DFT results

| compound | symmetry | system | measured | theory | remark | result |
|---|---|---|---|---|---|---|
| BiInSe3 | - | sheet, -1.6% biaxial strain in its plane | - | CHGNet 0.3.0 (machine-learned potential) | - | energy relative to the unstrained cell 1.149 meV/atom; mean in-plane stress, positive in tension -0.439 N/m |
| HfZr3O8 | C222 | +3% biaxial strain in the (100) plane, other dimensions held | - | r2SCAN | doubtful | hole mass (harmonic mean over directions) 1.269 m_e |
| In₂PAs | P3m1 | +3% isotropic strain within the (0001) plane | - | HSEsol | - | calculated smallest direct gap 0.359 eV |
| AlBAs₂ | R3m | - | - | PBEsol | - | density 4.285 g/cm³; mean distance to the nearest neighbour 2.180 Å; lattice constant a 3.678 Å; lattice constant c 18.62 Å; mean distance from the As site to its first shell of neighbours 2.239 Å |
| L10 GaTi | P4/mmm | +2.4% isotropic strain within the (001) plane | - | r2SCAN | - | density of states within about 0.2 eV of the Fermi level 0.680 states/eV per atom; mean Fermi velocity 4.498 10⁵ m/s; energy relative to the unstrained cell 9.687 meV/atom; mean in-plane stress, positive in tension 4.250 GPa |
| titanium vanadium oxide (Ti₃VO₈) | Cm | - | - | PBEsol | - | lowest optical phonon at the zone centre (negative if imaginary) 129.1 cm⁻¹ |
| SbNbAs₂Cl₂ | P6̄m2 | - | - | rSCAN | - | calculated band gap 0.00 eV |
| Co-Ni-Cu-Al compound CoNiCuAl | P4mm | lattice fixed to that of IrNiCuAl | - | PBE | - | magnetic moment 0.45 μB per atom |
| BiScSe₂Te | - | two-dimensional (2D) nanosheet | - | PBE | without LO-TO splitting | highest zone-center phonon 245 cm⁻¹ |
| aluminum indium gallium arsenide (AlIn₂GaAs₄) | P4̄2m | uniaxial [001] strain of +0.8% | - | PBEsol | doubtful: the gap is so narrow that the bands may be inverted | electron effective mass 0.02 electron masses |
| fct iron platinum | - | - | - | EAM (force field) | without LO-TO splitting | highest zone-center phonon 232 cm⁻¹ |
| AgPtAu2 | P-6m2 | - | - | MACE-MPA-0 (machine-learned potential) | - | elastic constant C44 23.04 GPa; Poisson's ratio (Hill average) 0.388; longitudinal speed of sound in a polycrystal 3.283 km/s; transverse speed of sound in a polycrystal 1.404 km/s; elastic Debye temperature 182.6 K |
| indium gallium sulfide (InGaS₂) | R3m | - | - | r²SCAN+D3(BJ) | - | lowest optical phonon at the zone centre (negative if imaginary) 68.29 cm⁻¹ |
| GaBP₂ | R3m | -4.5% isotropic strain within the (0001) plane | - | PBEsol | - | energy relative to the unstrained cell 49.91 meV/atom; mean in-plane stress, positive in tension -10.90 GPa |
| CsCl-type AgMg | - | - | - | SevenNet-0 (machine-learned potential) | without LO-TO splitting | highest zone-center phonon 173 cm⁻¹ |
| manganese nickel chloride (MnNi₂Cl₆) | - | two-dimensional (2D) nanosheet | - | vdW-DF2 | - | magnetic moment 1.00 μB per atom |
| Eu₂OI₂ | Ibam | - | - | PBE+U | - | magnetic moment 2.80 μB per atom |
| Cd3SeTe2 | Imm2 | +2.4% shear strain between [010] and [100] | - | LDA | - | electron effective mass 0.05 electron masses |
| GeSb₂Se₂Te₂ | I4̄m2 | - | - | LDA | - | volume 27.0 Å³ per atom |
| HfSi3C2Ge2 | P3m1 | - | - | PET-MAD-S 1.6 (machine-learned potential) | - | formation energy 0.09 eV per atom |
| MnAuP | P-62m | - | - | LDA | - | magnetic moment 1.04 μB per atom |
| SnGe₃O₇ | C2 | - | - | r2SCAN | - | formation energy -1.62 eV per atom |
| scandium(III) chloride | R3̄ | +4.5% isotropic strain within the (0001) plane | - | LDA | - | lowest optical phonon at the zone centre (negative if imaginary) 81.37 cm⁻¹ |
| Pt-Au compound PtAu | R3̄m | - | - | MACE-MPA-0 (machine-learned potential) | - | bulk modulus 200 GPa |
| Li2TaNbO6 | R-3 | -1.5% biaxial strain in the (0001) plane | - | PBEsol | - | volume 10.4 Å³ per atom |
| hafnium titanium molybdenum carbide (HfTiMo₂C₄) | C2/m | uniaxial [010] strain of -2% | - | r2SCAN | - | density of states within about 0.2 eV of the Fermi level 0.273 states/eV per atom; energy relative to the unstrained cell 6.991 meV/atom; uniaxial stress, positive in tension -10.71 GPa |
| platinum zinc antimonide (PtZnSb₂) | P3̄m1 | - | - | r2SCAN | - | density of states at the Fermi level 0.379 states/eV per atom; mean Fermi velocity 6.199 10⁵ m/s |
| CdSc2O4 | Fd-3m | - | - | PBE | without LO-TO splitting | highest zone-center phonon 607 cm⁻¹ |
| nickel monoxide | Fm3̄m | -1.2% isotropic strain within the (001) plane | unstrained NiO (Fm-3m): ordered moment = 1.81 μB (for Ni, neutron diffraction) | PBE | not the ground state; doubtful | density of states within about 0.2 eV of the Fermi level 0.703 states/eV per atom; mean Fermi velocity 3.133 10⁵ m/s; largest spin moment on one atom 1.305 μB; energy relative to the unstrained cell 1.262 meV/atom |
| SnHfLaNaO₆ | I4̄ | uniaxial [110] strain of -0.8% | - | PBEsol | - | electron effective mass 0.61 electron masses |
| magnesium copper oxide (MgCuO₂) | P6̄m2 | - | - | WC | doubtful | magnetic moment 0.09 μB per atom |
| fluorite-type CoSi2 | Fm-3m | at 5 GPa | - | LDA (VWN) | - | density of states within about 0.2 eV of the Fermi level 0.329 states/eV per atom; mean Fermi velocity 7.689 10⁵ m/s |